DFT results

r2SCAN gives a Mn substitutional on Ru (MnRu) in RuAl in Pm-3m (chemical potentials bounded by the elemental phases or spontaneous vacancy formation, competing compounds not considered) (remark: not checked against measurements) a Mn impurity formation energy in the Ru-rich limit, referenced to bulk Mn of 0.00 eV and a Mn impurity formation energy in the Al-rich limit, referenced to bulk Mn of -1.43 eV. HSE06//r2SCAN+rVV10 gives the removal of one surface atom as AlF3(g) on AlN(10-10) from a bare start, with 3.2 N per nm² substituted, each by 3 F (surface unit cell of 0.93 nm²) (remark: not checked against measurements; an upper bound) a minimum removal energy over the sites sampled, any ligands coming from the surface of 6.06 eV. r2SCAN+rVV10 gives a surface Mo atom (bonded to O and 10 Mo, and to C of the adsorbate; 1.1 Å below the adsorbate-free surface's top heavy atom; one of 2 alike) beside reacted HfCp2Me2 (split into C11H13Hf (on O) and CH3 (on Mo)) on Mo(110), with half a layer of O in threefold hollows (2×1) (coverage 0.89 per nm²) (remark: other products may be lower) a bonded Mo–O distance of 2.08 Å, a smallest bonded Mo–Mo distance of 2.63 Å, a longest Mo–Mo bond length of 3.21 Å and a substrate–adsorbate bond distance d(Mo–C) of 2.30 Å. ωB97M-V//ωB97X-D3(BJ) gives the gas-phase dissociation Ta(NtBu)(NEtMe)3⁻ → Ta(NEtMe)3 + NtBu⁻ (remark: not checked against measurements; the ion is at best metastable) a dissociation energy at 0 K of 5.60 eV. PW6B95-D3(BJ)//ωB97X-D3(BJ) predicts that the gas-phase protolysis Ru(EtCp)2 + HCl → Ru(EtCp)Cl + EtCpH (EtCpH: 1-ethylcyclopentadiene) (remark: the same calculation in ωB97M-V missed its lab check on transition metals' reaction enthalpies) has an enthalpy of reaction at 298 K of 191.3 kJ mol⁻¹. ωB97M-V//ωB97X-D3(BJ) predicts that the gas-phase dissociative electron attachment e⁻ + Hacnac → acnac⁻ + H (parent molecule: 4-methylamino-3-penten-2-one, acnac: the neutral radical of the 4-methylamino-3-penten-2-onato ligand) (remark: not checked against measurements) has a minimum energy thermochemically required for the reaction at 0 K of 1.79 eV. r2SCAN+rVV10 gives the reaction Si-H + HF → Si-F + H2 of one molecule with one Si-H bond in a-Si:H with 10 at.% H (H12Si108 model) (at one 1.49 Å bond picked as typical, with the attacked Si bonded to 2 H and 2 Si, and the leaving H to 1 Si) (remark: this method missed its lab check on reaction energies; a learned potential made the glass; some cells of the glass have a lower form) a ΔrG at 25 °C and gas partial pressures of 1 bar each, with the by-product released as a gas of -1.02 eV, a ΔrG at 400 °C and gas partial pressures of 1 bar each, with the by-product released as a gas of -0.94 eV and a ΔrG at 900 °C and gas partial pressures of 1 bar each, with the by-product released as a gas of -0.86 eV. r2SCAN-D4//ωB97X-D3(BJ) gives the reactant complex of the gas-phase protolysis MoF5 + HCl → MoClF4 + HF (doublet) (remark: not checked against measurements) a H − H(separated reactants) at 298 K of -27.4 kJ mol⁻¹. r2SCAN gives wurtzite Al0.83Sc0.17N with In on 12.5% of the cation sites (stress-free, one quasi-random Al34Sc8In6N48 cell) a clamped static relative permittivity perpendicular to the c axis of 9.11 and a static k value along c at fixed strain of 11.27. rev-vdW-DF2 on r2SCAN+rVV10 geometries predicts that the reaction Ta-O + H2 → Ta-H + H-O of one molecule with one Ta-O bond in non-crystalline Ta2O5 (one bond chosen as representative, 1.95 Å long, coordination 6 O at the attacked Ta and 2 Ta at the leaving O, angle at that O 145°) (remark: the same calculation in r2SCAN+rVV10 missed its lab check on reaction energies; a learned potential made the glass; other bonds change too; the search is unsure in glasses with a metal; reducing the cations instead may be far more favourable; the attacked bond doesn't fully break) has an energy of reaction from the separated gas molecule and glass, negative when energetically favored of 1.40 eV. transition-state theory on rev-vdW-DF2//r2SCAN+rVV10 predicts that the reaction Ru(C6H6)(chd) → Ru(C6H6)* + chd (Ru(C6H6)(chd) = (benzene)(1,3-cyclohexadiene)ruthenium) on Si(100)-(2×1), with one H on each dimer atom (1.18 nm² cell, gas at 10 Pa) (remark: this method missed its lab check on sticking probabilities; a lower path may exist; from a constrained structure, not a true saddle; the products lie above the transition state; with estimated vibrations) has an Arrhenius activation energy of the surface reaction starting from the adsorbed state at 250 °C of 1.54 eV, a log10 of the rate constant from the adsorbed state in s⁻¹ at 250 °C of -2.1 and a log10 of the reactive sticking probability at 250 °C of -15.1. scalar-relativistic LDA predicts that a neutral Li atom interacting with a neutral C atom in vacuum (lowest state found, E(AB) − E(A) − E(B)) (remark: not checked against measurements) has an interaction energy at a separation of 0.05 Å of 3907.4 eV, an interaction energy at a separation of 0.07 Å of 2527.5 eV, an interaction energy at a separation of 0.1 Å of 1548.2 eV, an interaction energy at a separation of 0.125 Å of 1118.7 eV, an interaction energy at a separation of 0.15 Å of 845.4 eV and an interaction energy at a separation of 0.2 Å of 521.1 eV. r2SCAN on HSE06 geometries gives an Al substitutional on Si (AlSi) in HfSiO4 in I41/amd (charge +1, spin 1, about C2 symmetry, nucleus: O with 1 Si at 1.63 Å and 2 Hf at 2.11 to 2.32 Å, 2.75 Å from the atom with the most spin, mean of 2 alike) (remark: a lower, rearranged state exists) a ¹⁷O quadrupole coupling constant of 2.76 MHz and a ∫(ρ↑ − ρ↓) dV over the atom's Voronoi cell of 0.047 electrons. r2SCAN + spin-orbit coupling predicts that MoCoB in Pnma (r²SCAN meta-GGA geometry, axes labelled c, a, b from longest to shortest) has a G/A (ballistic) across (001) of 0.176 ×10¹⁵ S/m², a G/A (ballistic) across (100) of 0.185 ×10¹⁵ S/m², a G/A (ballistic) across (010) of 0.250 ×10¹⁵ S/m², a G/A (ballistic) across (110) of 0.235 ×10¹⁵ S/m², a G/A (ballistic) across (101) of 0.186 ×10¹⁵ S/m² and a G/A (ballistic) across (011) of 0.246 ×10¹⁵ S/m². PBEsol + spin-orbit coupling + Boltzmann transport gives bcc-W(110) + 1 H adatom/cell (surface cell area 114 Å²) (remark: the same calculation in r2SCAN missed its lab check) a drift-momentum loss fraction 1 − p on electron scattering (specular = 0) of 0.123, a one surface's contribution to (ρ − ρ0)d in a thick film, averaged over all current directions of 1.94 μΩ cm nm, a surface-scattering contribution to the resistivity–thickness product per surface, thick-film limit, current along [001] of 1.55 μΩ cm nm, a surface-scattering contribution to the resistivity–thickness product per surface, thick-film limit, current along [1-10] of 2.33 μΩ cm nm, a diffuse surface scattering cross section per defect of 6.3 Å² and an increase in ρt over the clean surface, normalized to 1 defect per nm² of 1.00 μΩ cm nm. LDA predicts that a 4-layer stack of MoSe2 in AbA BaB AbA BaB stacking (sites lettered from the bottom, anions in capitals) (remark: not checked against measurements) has a van der Waals gap between the facing atomic planes of layers 1 and 2 from the bottom of 3.049 Å, a van der Waals gap between the facing atomic planes of layers 2 and 3 from the bottom of 3.055 Å and a van der Waals gap between the facing atomic planes of layers 3 and 4 from the bottom of 3.049 Å. HSE06 (partly with r2SCAN force constants) + T-matrix and Boltzmann transport predicts that W on Ga's site in wurtzite GaN in P63mc (charge +3, no free-carrier scattering, 1e20 defects/cm³, averaged over directions) (remark: the same calculation in r2SCAN missed its lab check on dopants that give free carriers; the defect's scattering is probably a little low; from a small supercell, whose images affect the defect strongly) has a phonon thermal conductivity degradation (T = 300 K) of 62 % and a Δ(1/κ) at 300 K of 6.9 m K/kW. PBEsol ΔSCF on r2SCAN+rVV10 geometries gives a Ti atom (bonded to 4 Cl, and to O of the surface) of intact adsorbed TiCl4 on fully oxygen-covered TiN(111), with the O adatoms extending the N sublattice and a third of them carrying H (adsorbate coverage of 1.08 per nm²) (remark: not checked against measurements; an idealized termination; less sure for a transition metal in a compound) an EB(Ti 2p3/2) + Φ(adsorbate-free surface) − EB(Ti 2p3/2 of Ti bonded to 4 Cl in gas-phase TiCl4) of -4.99 eV. r2SCAN-D4//ωB97X-D3(BJ) gives gaseous Rh(NMe2) (name: (dimethylamido)rhodium) (remark: not checked against measurements; a ground state's spin is unsure) an ionization energy (adiabatic) of 6.71 eV. r2SCAN+rVV10 gives a single Cu adatom on α-cristobalite SiO2(101) with 2.4 OSiMe3 and 2.4 OH per nm² (unreacted with the surface) (remark: this method missed its lab check; an atom lies within the surface) an adatom adsorption energy vs. free atom, sign chosen so that positive means bound of 0.72 eV. harmonic transition-state theory on rev-vdW-DF2 predicts that the dissociation step *Rh(CH2CHCH)(CO)2 → *Rh(CO)2 + *CH2CHCH on the (110) facet of RhAl terminated by both Al and Rh (remark: this method missed its lab check on barriers; the saddle has no imaginary mode on a rigid slab) has a log₁₀ of the forward rate constant kf (s⁻¹) at 200 °C of 8.4, a log₁₀ of the forward rate constant kf (s⁻¹) at 300 °C of 9.2, a log₁₀ of the forward rate constant kf (s⁻¹) at 400 °C of 9.7 and a log10 of the reverse rate coefficient in s⁻¹ per surface site at 300 °C, for unit coverages of the reacting species of 10.4. HSE06 (partly with r2SCAN force constants) + T-matrix and Boltzmann transport predicts that substitutional vanadium in diamond (C) (charge state -1, 2 unpaired electrons, free-carrier scattering neglected, defect concentration 1 × 10²⁰ cm⁻³) (remark: the same calculation in r2SCAN missed its lab check on dopants that give free carriers; leaves out scattering by the defect's spin or reorientation; from a small supercell, whose images affect the defect strongly) has a phonon thermal conductivity degradation (T = 300 K) of 77 % and a Δ(1/κ) at 300 K of 1.3 m K/kW. r2SCAN+rVV10 predicts that SiMe2(OMe)2 adsorbed on hydroxylated α-Al2O3(0001), with 15.3 bridging OH per nm² (molecular adsorption, coverage 0.73 nm⁻²) has a deformation energy of the surface of 0.05 eV, an adsorbate preparation energy of 0.10 eV, a ΔE_int of the deformed adsorbate and slab of -0.94 eV and a dispersion component of the adsorption energy from the nonlocal correlation functional of -0.40 eV. HSE06 predicts that W_Ga-H complex near the a-SiO2/a-InGaZnO4 interface (within non-crystalline InGaZnO4, 6.1 Å from interface no. 1) (remark: one site in one model; includes a wider rearrangement of the stack; an unsure charge correction; the passivant doesn't stay bonded at the defect; not checked against measurements) has a H dissociation energy to interstitial H 6.0 Å into a-InGaZnO4, EF at the VBM of a-InGaZnO4 of -0.37 eV, a binding energy versus interstitial H 6.0 Å into amorphous InGaZnO4, positive if bound, EF at the center of the a-InGaZnO4 band gap of -0.37 eV and a binding energy (positive if bound) relative to interstitial H 6.0 Å into the amorphous InGaZnO4, Fermi level at the CBM of amorphous InGaZnO4 of -0.21 eV. r2SCAN+rVV10 predicts that t-phase Hf0.5Zr0.5O2 (P42/nmc) with 6.25% Ga (cation-site basis) and 1.56% compensating O vacancies (O-site basis) (epitaxially strained to the (001) plane of the polar phase at -1% biaxial strain, in its own lowest-energy orientation, single Hf15Zr15Ga2O63 SQS) has a ⟨Z*⟩ of Ga of 3.30 e, a ⟨Z*⟩ of Hf of 5.25 e, a ⟨Z*⟩ of Zr of 5.37 e and a ⟨Z*⟩ of O of -2.63 e. harmonic transition-state theory on RPBE//rev-vdW-DF2 gives CCHC_ads → CCC_ads + H_ads on aluminum-terminated Al3Ta(110) a log₁₀ of the forward rate constant kf (s⁻¹) at 200 °C of -1.1, a log₁₀ of the forward rate constant kf (s⁻¹) at 300 °C of 1.4, a log₁₀ of the forward rate constant kf (s⁻¹) at 400 °C of 3.2 and a log10 of the reverse rate coefficient in s⁻¹ per surface site at 300 °C, for unit coverages of the reacting species of 1.5. RPBE + harmonic transition-state theory on rescaled r2SCAN geometries and vibrations gives C migration by the interstitial mechanism in Ti2N in P42/mnm (at rest C takes a site of N and pushes that atom out, in the fastest direction, along [001], under 1 bar each of CH4 and H2, as if the solution stayed dilute and no compound formed) (remark: not checked against measurements; the lowest interstitial has a host atom off its site, which may take a high barrier to reach; in the undisturbed crystal it would dissolve less, bind to vacancies much more strongly and perhaps move faster; reaching this path from the most stable site may cost more) a log₁₀ of the permeability Φ (atoms m⁻¹ s⁻¹) at 100 °C of 7.4. PBEsol ΔSCF on r2SCAN+rVV10 geometries predicts that a surface O atom (bonded to H and Hf, and to Al of the adsorbate; 0.1 Å above the adsorbate-free surface's top heavy atom) beside the adsorbed product of the step O-H* + AlEt3 → O-AlEt2* + C2H6 on hydroxylated monoclinic HfO2(-111), with 2.3 terminal OH and 2.3 bridging OH per nm² (coverage 0.76 per nm²) (remark: its lab check passed, but had no case like this; the product may have lower forms) has an O 1s binding energy (referenced to the vacuum level of the adsorbate-free surface, calibrated to one measured line) of 537.06 eV and a binding energy offset of the oxygen 1s photoemission peak from the substrate's own peak of 1.71 eV. LAK with a full core hole on r2SCAN geometries predicts that an O atom (neighbours Zn at 1.94 Å (which has 4 O), Zn at 2.02 Å (5 O), Zn at 2.03 Å (4 O), Zn at 2.07 Å (4 O)) in amorphous In-Zn oxide (In:Zn = 1:3) (defect-free, quenched sample 2, 1 eV broadening, energy scale calibrated to ZnO's measured peak) (remark: such values missed their lab check; a learned potential made the glass) has an O K-edge onset energy (σ = 0.25 Mb) of 532.05 eV, a centre of gravity of the oxygen K-edge X-ray absorption spectrum over 528–548 eV of 538.53 eV, a position of the 1st of 3 absorption peaks at the O K edge of 533.9 eV, an energy of the 2nd of 3 maxima in the oxygen K-edge X-ray absorption spectrum of 542.3 eV and an energy of the 3rd of 3 peaks in the O K-edge XAS spectrum of 546.9 eV. LAK on r2SCAN geometries gives an O atom (bonded to 2 Ga and 2 Zn at 1.86 to 2.15 Å) in amorphous Ga-Zn-O with Ga:Zn = 1:2 (pristine, quenched model 1) (remark: such values missed their lab check; a learned potential made the glass; the sign means little, as η is near 1) a NQCC C_Q for ¹⁷O of -1.94 MHz. LAK gives Ni2ZrAl in Fm-3m (remark: not checked against measurements; the lattice has imaginary phonons at 295 K in one or more functionals) a spin-summed Fermi surface area of 31.4 Å⁻², a vF (Fermi-surface average) of 3.77 ×10⁵ m/s and a DOS at EF of 0.785 states/(eV atom). PBEsol predicts that wurtzite GaN alloyed with Fe at 8.33% of the cation sites (0 GPa, Ga44Fe4N48 quasirandom supercell, single configuration) (remark: not checked against measurements; the gap is narrow, which makes responses unsure) has a clamped static relative permittivity perpendicular to the c axis of 10.90 and a static k value along c at fixed strain of 12.11.